Calculated properties

Crystal & Symmetry & System & Theory & Remark & Result & experiment \\
\hline
MnFeCo₂Ni₄ intermetallic & Pmm2, no. 25 & +1.2% uniaxial strain along [001] & DFT (PBEsol) & - & magnetic moment 1.4 μB/atom & - \\
ordered W₀.₅Mo₀.₅N & P3̄m1, no. 164 & -1.5% biaxial strain in the (0001) plane & DFT (PBE) & - & D(E) averaged from about 0.2 eV below to about 0.2 eV above E_F 0.451 states/eV per atom; average electron speed at the Fermi level 7.266 10⁵ m/s; ΔE vs. the undeformed cell 9.953 meV per atom; ⟨σ_∥⟩ (tension positive) -10.69 GPa & - \\
NbHfCaKO₆ & F4̄3m, no. 216 & - & DFT (LDA) & - & mean atomic volume 13 Å^3/atom & - \\
ordered Ga₁.₅Al₀.₅O₃ & Cm, no. 8 & - & MACE-MPA-0 (machine-learned potential) & - & E_f -2.3 eV per atom & - \\
NaOH & P4/nmm & - & DFT (r2SCAN) & - & calculated min. direct gap 3.384 eV & - \\
cesium sodium sulfide (CsNaS) & P4/nmm, no. 129 & - & DFT (PBE) & - & lowest zone-center optical phonon frequency (negative if imaginary) 50.64 1/cm; average electronic part of the relative permittivity 3.849; zero-frequency electronic refractive index (directional average) 1.962; birefringence (n_e − n_o) -0.004 & - \\
ordered In₀.₅Ga₀.₅As₀.₅Sb₀.₅ & P3m1, no. 156 & - & DFT (PBEsol) & - & mean atomic volume 28 Å^3/atom & - \\
zirconium tantalum carbide (ZrTa₅C₆) & P2/m, no. 10 & -2% biaxial strain in the (001) plane & DFT (PBEsol) & - & D(E) averaged from about 0.4 eV below to about 0.4 eV above E_F 0.308 states/eV per atom; ΔE vs. the undeformed cell 18.30 meV per atom; ⟨σ_∥⟩ (tension positive) -13.58 GPa & - \\
WSeTe & P6₃mc, no. 186 & +2% uniaxial strain along [11-20] & PBE+D3(BJ) & - & mean transverse strain ε_trans -0.335 % & - \\
Rb2TeCl3Br3 & R3m & - & DFT (PBE) & - & E_f -1.4 eV per atom & - \\
ordered GaP₀.₇₅Sb₀.₂₅ & Amm2, no. 38 & +0.5% uniaxial strain along [100] & RPBE & - & ΔE vs. the undeformed cell 0.197 meV per atom; uniaxial stress (+ tensile, − compressive) 0.504 GPa & - \\
beryllium magnesium oxide (BeMgO₂) & P3m1, no. 156 & - & DFT (PBE) & - & E_f -2.5 eV per atom & - \\
Zr₃Zn intermetallic & Pmm2, no. 25 & - & DFT (PBE) & - & lowest zone-center optical phonon frequency (negative if imaginary) 26.94 1/cm & - \\
B2 AlNi & Pm3̄m, no. 221 & -1% biaxial strain in the (001) plane & MACE-MPA-0 (machine-learned potential) & - & ΔE vs. the undeformed cell 1.110 meV per atom; ⟨σ_∥⟩ (tension positive) -1.428 GPa & - \\
bismuth antimonide (Bi₃Sb₅) & R3m, no. 160 & -0.75% biaxial strain in the (0001) plane & PBE0 & doubtful: the k-points may have missed a band edge, or a crossing of bands & calculated band gap 0.9 eV & - \\
lanthanum yttrium oxide (LaYO₃) & P3m1, no. 156 & -1.5% uniaxial strain along [1-100] & PBE0 & doubtful: the k-points may have missed a band edge, or a crossing of bands & calculated band gap 6.3 eV & - \\
Mn₂FeNi intermetallic & P2/m, no. 10 & - & CHGNet 0.3.0 (machine-learned potential) & - & mean atomic volume 11 Å^3/atom & - \\
lead zirconium niobium oxide (Pb₃ZrNb₂O₉) & P4mm, no. 99 & -0.8% uniaxial strain along [001] & DFT (r2SCAN) & - & D(E) averaged from about 0.4 eV below to about 0.4 eV above E_F 0.284 states/eV per atom; ΔE vs. the undeformed cell 0.683 meV per atom; uniaxial stress (+ tensile, − compressive) -1.898 GPa & - \\
wurtzite ZnS & P6₃mc, no. 186 & started as wurtzite & DFT (PBEsol) & - & E_f -0.9 eV per atom & ZnS (phase not stated): formation enthalpy -205.3 kJ/mol (298 K) \\
FeIrNi₂ intermetallic & Fm3̄m, no. 225 & - & SevenNet-0 (machine-learned potential) & - & E_f 0.0 eV per atom & - \\
cadmium copper lead oxide (CdCuPb₂O₄) & I4mm, no. 107 & - & rVV10 & - & calculated band gap 0.0 eV & - \\
BaCaTi2O6 & P4/mmm & -1.6% uniaxial strain along [110] & DFT (r2SCAN) & - & a 3.907 Å; lattice constant c 7.880 Å; crystallographic density D_x 5.098 g/cc; average nearest-neighbor distance 2.100 Å; minimum first-shell distance around Ba 2.735 Å; maximum distance from Ba to its first-shell neighbors 2.852 Å & - \\
hafnium zirconium titanium nitride (HfZrTiN₃) & C2/m, no. 12 & - & MACE-MPA-0 (machine-learned potential) & - & polycrystalline transverse sound velocity 3.854 km s⁻¹; Debye characteristic temperature from elastic data 570.8 K & - \\
3R-MoSe2 & R3m & -1.5% biaxial strain in the (0001) plane & LDA (VWN) & - & average electron effective mass 0.48 m_0 & MoSe2 (P63/mmc): electron mass 0.8 m_e (monolayer) \\
B2 GaRu & - & on the lattice of RuAl & DFT (PBE) & - & D(E) averaged from about 0.2 eV below to about 0.2 eV above E_F 0.907 states/eV per atom; average electron speed at the Fermi level 4.734 10⁵ m/s; isotropically averaged Drude plasma energy 7.449 eV; ρ_0λ averaged over transport directions 5.749 10⁻¹⁶ Ω m² & - \\
löllingite-type RuAs₂ & - & +1.5% uniaxial strain along [010] & WC & - & lowest zone-center optical phonon frequency (negative if imaginary) 124.0 1/cm & - \\
Pd & - & - & vdW-DF-cx & - & compression modulus 198 GPa & bulk modulus 193 GPa (compressibility) \\
MnAsTe3 & C2/m & - & rev-vdW-DF2 & - & E_f 0.0 eV per atom & - \\
Nb₆RhPt intermetallic & P4/mmm, no. 123 & - & DFT (PBEsol) & - & D(E) averaged from about 0.2 eV below to about 0.2 eV above E_F 0.972 states/eV per atom & - \\
GeBi₂Te₄ & - & 2D form & DFT (PBE) & - & average nearest-neighbor distance 3.048 Å; out-of-plane distance between the outermost atoms 11.05 Å; a 4.369 Å; mean bond length between the Bi site and its 6 nearest neighbours 3.179 Å & - \\
tungsten molybdenum selenide (W₂MoSe₉) & Cmmm, no. 65 & - & DFT (PBEsol) & - & mean atomic volume 32 Å^3/atom & - \\
tantalum niobium bismuth oxide (TaNb₂BiO₁₀) & Amm2, no. 38 & on the lattice of TaNb2VO10 & DFT (PBE) & doubtful & orientationally averaged effective hole mass (harmonic average) 1.884 m_0 & - \\